First-principles data

PBEsol+DMFT gives intermetallic IrCo₂Cu₂Al (No. 44) a largest paramagnetic-state d-shell local moment at long times of 1.032 Bohr magnetons, a largest instantaneous d-electron local moment of 1.646 Bohr magnetons and a quasiparticle mass renormalisation of 2.703.
PBEsol+DMFT gives NiGeOS (No. 129) a largest paramagnetic-state d-shell local moment at long times of 0.267 Bohr magnetons, a largest instantaneous d-electron local moment of 1.116 Bohr magnetons and a quasiparticle mass renormalisation of 1.635.
PBEsol+DMFT gives intermetallic YFe₃Ni₂ (No. 191) a largest paramagnetic-state d-shell local moment at long times of 1.655 Bohr magnetons, a largest instantaneous d-electron local moment of 2.289 Bohr magnetons and a quasiparticle mass renormalisation of 3.257.
PBEsol+DMFT gives intermetallic RuAl₄Ni₅ (No. 156) a largest paramagnetic-state d-shell local moment at long times of 0.366 Bohr magnetons, a largest instantaneous d-electron local moment of 1.536 Bohr magnetons and a quasiparticle mass renormalisation of 1.910.
PBEsol+DMFT gives MnRu2Ga (R-3m) (-1.5% biaxial strain in the (10-10) plane) a largest paramagnetic-state d-shell local moment at long times of 2.788 Bohr magnetons and a largest instantaneous d-electron local moment of 3.124 Bohr magnetons.
PBEsol+DMFT gives intermetallic Ag₈Fe (No. 139) (remark: not the ground state) a largest paramagnetic-state d-shell local moment at long times of 2.787 Bohr magnetons and a largest instantaneous d-electron local moment of 2.855 Bohr magnetons.
PBEsol+DMFT predicts that Fe5PdPt6 (Immm) has a largest paramagnetic-state d-shell local moment at long times of 2.717 Bohr magnetons and a largest instantaneous d-electron local moment of 2.904 Bohr magnetons.
PBEsol+DMFT gives the bismuth iron oxide BiFeO₃ (No. 99) ([110] axis strained uniaxially by -1.2%) a largest paramagnetic-state d-shell local moment at long times of 4.660 Bohr magnetons and a largest instantaneous d-electron local moment of 4.691 Bohr magnetons.
PBEsol+DMFT predicts that intermetallic ScTaMoIr (No. 216) has a largest paramagnetic-state d-shell local moment at long times of 0.217 Bohr magnetons, a largest instantaneous d-electron local moment of 1.702 Bohr magnetons and a quasiparticle mass renormalisation of 1.097.
PBEsol+DMFT predicts that intermetallic Y₂PdAu₃Ga₄ (No. 115) has a largest paramagnetic-state d-shell local moment at long times of 0.016 Bohr magnetons, a largest instantaneous d-electron local moment of 0.726 Bohr magnetons and a quasiparticle mass renormalisation of 1.003.
PBEsol+DMFT predicts that intermetallic FePt₃ (No. 139) ((001)-plane biaxial strain: -1.5%) has a largest paramagnetic-state d-shell local moment at long times of 2.700 Bohr magnetons and a largest instantaneous d-electron local moment of 2.894 Bohr magnetons.
PBEsol+DMFT gives MnP-type RuP (under an applied pressure of 12 GPa) a largest paramagnetic-state d-shell local moment at long times of 0.131 Bohr magnetons, a largest instantaneous d-electron local moment of 1.444 Bohr magnetons and a quasiparticle mass renormalisation of 1.199.